Calculated properties

- Gd₃O₂Cl₅ (space group P2₁/m): r2SCAN+rVV10 ΔH_f -3.13 eV per atom
- double perovskite Ca₂NiOsO₆: r2SCAN meta-GGA ΔH_f -2.09 eV per atom
- LiMgVF₇ (space group C222₁): PBE+U ΔH_f -3.32 eV per atom
- Rb₂NaNiO₃ (space group Amm2): r2SCAN meta-GGA ΔH_f -1.22 eV per atom
- Rb₂Ga₂SeS₃ (space group Cm): r2SCAN+rVV10 ΔH_f -1.18 eV per atom
- Mn₂SnO₄ (space group Fd-3m): r2SCAN+U ΔH_f -1.92 eV per atom
- CsNi₃Sn₅ (space group R-3m): r2SCAN meta-GGA ΔH_f -0.14 eV per atom
- BiCoAsO6 (space group P1): r2SCAN+U ΔH_f -1.23 eV per atom
- Cd₂GaSi₂As₅ (space group C2): r2SCAN meta-GGA ΔH_f -0.23 eV per atom
- Tm2AlSi2 (space group Immm): DFT (PBE) ΔH_f -0.71 eV per atom
- UTc₃C (space group Pm-3m): r2SCAN meta-GGA ΔH_f -0.22 eV per atom
- Mn₂(CO₃)F₂ (space group C2): r2SCAN meta-GGA ΔH_f -2.08 eV per atom
- LiCaBO₃ (space group P-6): r2SCAN meta-GGA ΔH_f -2.85 eV per atom
- PaGa₂ (space group I4₁/amd): r2SCAN meta-GGA ΔH_f -0.39 eV per atom
- BaMn₃O₄ (space group Ama2): r2SCAN+U ΔH_f -2.11 eV per atom
- AsBr₂Cl₅ (space group P2₁): r2SCAN+D4 ΔH_f -0.47 eV per atom